Formula; System; Method; Remark; Result
the gas-phase reaction HfCl3(NHiPr) → HfHCl3 + HN=CMe2; -; CCSD(T)//PBE0-D3(BJ); not checked against measurements; enthalpy of reaction at 298 K 217.6 kJ/mol
gas-phase reaction TiCp(NMe2)3 → TiCpH(NMe2)2 + MeN=CH2; -; ωB97M(2)//PBE0-D3(BJ); not checked against measurements; enthalpy of reaction at 298 K 173.7 kJ/mol
the gas-phase reaction Ni(EtCp)2 + HF → Ni(EtCp)F + EtCpH; -; ωB97M-V//PBE0-D3(BJ); not checked against measurements; "enthalpy of reaction at 298 K 57.1 kJ/mol; ΔrG (298 K, 1 bar) 40 kJ/mol; ΔrG (500 K, 1 bar) 28 kJ/mol; ΔrG (700 K, 1 bar) 18 kJ/mol"
metathesis reaction Hf(CH3O)4 + AlH3 → HfH(CH3O)3 + AlH2(CH3O) in the gas phase; -; PW6B95-D3(BJ)//ωB97X-D3(BJ); not checked against measurements; ΔH_rxn at 298 K 23.3 kJ/mol
the gas-phase reaction PhEt → cyclo[C(CH2)CHCHCHCHCH] + CH3; PhEt: ethylbenzene; rev-vdW-DF2//PBE0-D3(BJ); -; enthalpy of reaction at 298 K 313.4 kJ/mol
the gas-phase ligand exchange MoCl4 + AlH3 → MoHCl3 + AlH2Cl; -; r2SCAN-D4//ωB97X-D3(BJ); not checked against measurements; ΔH_rxn at 298 K -53.4 kJ/mol
gas-phase reaction SiH3N(CH3)2 → HN(CH3)2 + SiH2; -; ωB97M(2)//PBE0-D3(BJ); not checked against measurements; enthalpy of reaction at 298 K 274.4 kJ/mol
gas-phase reaction Cu(dmap)2 → Cu(CH3N(CH3)CH2CHO)(dmap) + CH3; dmap: 1-dimethylamino-2-propoxide; optB88-vdW//PBE0-D3(BJ); "not checked against measurements; a species has a lower, rearranged form"; enthalpy of reaction at 298 K 256.8 kJ/mol
protolytic ligand substitution of Al(CH3)2Cl(g) with (CH3)2NNH2(g) that produces Al(CH3N(CH3)NH)(CH3)2(g) and releases HCl(g); -; r2SCAN-D4//ωB97X-D3(BJ); -; ΔH_rxn at 298 K 65.3 kJ/mol
gas-phase reaction MoO2F2 → MoOF2 + O; -; ωB97M-V//PBE0-D3(BJ) in PySCF; not checked against measurements; enthalpy of reaction at 298 K 596.6 kJ/mol
gas-phase reaction SiMeCl3 + NH3 → SiMeCl2(NH2) + HCl; -; ωB97M(2)//PBE0-D3(BJ); -; enthalpy of reaction at 298 K 25.5 kJ/mol
gas-phase abstraction reaction of SiCl4 with SiH3 to give SiCl3 and SiH3Cl; -; PW6B95-D3(BJ)//ωB97X-D3(BJ); -; ΔH_rxn at 298 K -4.6 kJ/mol
the gas-phase ligand exchange IrCl(CO)3 + Al(CH3)3 → Ir(CH3)(CO)3 + Al(CH3)2Cl; -; r2SCAN-D4//ωB97X-D3(BJ); not checked against measurements; ΔH_rxn at 298 K -56.9 kJ/mol
gas-phase reaction Pt(CH3)2(CO)2 + HCl → Pt(CH3)Cl(CO)2 + CH4; -; r2SCAN-D4//ωB97X-D3(BJ); the same calculation in ωB97M-V missed its lab check on transition metals' reaction enthalpies; ΔH_rxn at 298 K -105.7 kJ/mol
the gas-phase ligand exchange Ga(C2H5)3 + BH3 → GaH(C2H5)2 + BH2CH2CH3; -; PBE0-D3(BJ)//ωB97X-D3(BJ); not checked against measurements; ΔH_rxn at 298 K -33.4 kJ/mol
the gas-phase protolysis Rh(cod)Cp + HI → Rh(cod)I + CpH; cod: 1,5-cyclooctadiene; ωB97M-V//ωB97X-D3(BJ); this method missed its lab check on transition metals' reaction enthalpies; "ΔH_rxn at 298 K 56.3 kJ/mol; ΔG of reaction at 100 °C and 1 bar 41.6 kJ/mol; ΔG of reaction at 200 °C and 1 bar 37.9 kJ/mol; ΔG of reaction at 300 °C and 1 bar 34.4 kJ/mol; ΔG of reaction at 400 °C and 1 bar 31.1 kJ/mol"
MoOCl4 + SiH3N(CH3)2 → MoO(N(CH3)2)Cl3 + SiH3Cl (ligand exchange, gas phase); -; PW6B95-D3(BJ)//ωB97X-D3(BJ); not checked against measurements; ΔH_rxn at 298 K -81.2 kJ/mol
the gas-phase oxidative addition Ru(PhEt) + HI → RuH(PhEt)I; PhEt: ethylbenzene; PBE0-D3(BJ)//ωB97X-D3(BJ) (ωB97X-V for some structures); the same calculation in ωB97M-V missed its lab check on transition metals' reaction enthalpies; ΔH_rxn at 298 K -269.3 kJ/mol
metathesis reaction MoO2F2 + AlCl3 → MoO2ClF + AlCl2F in the gas phase; -; r2SCAN-D4//ωB97X-D3(BJ); not checked against measurements; ΔH_rxn at 298 K -22.4 kJ/mol
the gas-phase reaction HfCp2Cl2 + Si(OH)(CH3)(OSiH3)2 → Hf(OSi(CH3)(OSiH3)2)Cp2Cl + HCl; "second reactant: a molecular model of a silanol beside a methyl; surface modeled: a low-k organosilicate"; PW6B95-D3(BJ)//ωB97X-D3(BJ); not checked against measurements; ΔH_rxn at 298 K -4.0 kJ/mol
gas-phase reaction IrF6 → IrF5 + F; -; ωB97M(2)//PBE0-D3(BJ); not checked against measurements; enthalpy of reaction at 298 K 296.7 kJ/mol
gas-phase oxidative addition Ru(Me-amd)2(CO) + H2 → RuH2(Me-amd)2(CO); Me-amd: N,N'-dimethylacetamidinate; ωB97M-V//ωB97X-D3(BJ); "this method missed its lab check on transition metals' reaction enthalpies; a species has a lower, rearranged form"; "ΔH_rxn at 298 K 13.0 kJ/mol; ΔG of reaction at 100 °C and 1 bar 58.8 kJ/mol; ΔG of reaction at 200 °C and 1 bar 71.2 kJ/mol; ΔG of reaction at 300 °C and 1 bar 83.7 kJ/mol; ΔG of reaction at 400 °C and 1 bar 96.1 kJ/mol"
gas-phase reaction Ta(OtBu)5 + H2S → Ta(OtBu)4(SH) + tBuOH; -; r2SCAN-D4//PBE0-D3(BJ); not checked against measurements; enthalpy of reaction at 298 K 12.4 kJ/mol
gas-phase reaction SiH2Cl2 → SiCl2 + H2; -; rev-vdW-DF2//PBE0-D3(BJ); not checked against measurements; enthalpy of reaction at 298 K 122.4 kJ/mol
the gas-phase abstraction SiHCl3 + H → SiCl3 + H2; -; r2SCAN-D4//ωB97X-D3(BJ); -; ΔH_rxn at 298 K -63.9 kJ/mol
exchange reaction Ir(acac)(CO)2 (g) + BCl3 (g) → IrCl(CO)2 (g) + BCl2OC(CH3)(CHC(CH3)(O)) (g); acac: acetylacetonate; PW6B95-D3(BJ)//ωB97X-D3(BJ); not checked against measurements; ΔH_rxn at 298 K -10.9 kJ/mol
the gas-phase reaction SeEt2 + H2O → SeEt(OH) + C2H6; -; ωB97M-V//PBE0-D3(BJ); not checked against measurements; "enthalpy of reaction at 298 K 56.3 kJ/mol; ΔrG (298 K, 1 bar) 53 kJ/mol; ΔrG (500 K, 1 bar) 50 kJ/mol; ΔrG (700 K, 1 bar) 48 kJ/mol"
gas-phase reaction CH3CH(CH3)NCCHNC(CH3)CH3 → CH3C(CH3)NCH + CH3CH(CH3)NC; -; ωB97M-V//PBE0-D3(BJ); not checked against measurements; enthalpy of reaction at 298 K 177.9 kJ/mol
the gas-phase ligand exchange RuF5 + AlCl3 → RuClF4 + AlCl2F; -; PBE0-D3(BJ)//ωB97X-D3(BJ); not checked against measurements; ΔH_rxn at 298 K -84.4 kJ/mol
gas-phase reaction SiCl(CH3)3 + cyclo[OSiH2OSiH2OSiH2OSiH2] → Si(CH3)3(OSiH2OSiH2OSiH2OSiH2Cl); "second reactant: a molecular model of a siloxane ring of four Si; surface modeled: silica"; ωB97M-V//ωB97X-D3(BJ); not checked against measurements; "ΔH_rxn at 298 K -9.0 kJ/mol; ΔG of reaction at 100 °C and 1 bar 51.0 kJ/mol; ΔG of reaction at 200 °C and 1 bar 68.5 kJ/mol; ΔG of reaction at 300 °C and 1 bar 85.9 kJ/mol; ΔG of reaction at 400 °C and 1 bar 103.3 kJ/mol"
gas-phase reaction Ru(C2H5)Cp(CO) + B(OH)(OSiH3)2 → RuH(OB(OSiH3)2)(C2H5)Cp(CO); "second reactant: a molecular model of boron's hydroxyl; surface modeled: silica"; r2SCAN-D4//ωB97X-D3(BJ); "not checked against measurements; a species has a lower, rearranged form"; ΔH_rxn at 298 K 11.5 kJ/mol
gas-phase reaction ZrCl4 → ZrCl3 + Cl; -; RPBE//PBE0-D3(BJ); not checked against measurements; enthalpy of reaction at 298 K 454.7 kJ/mol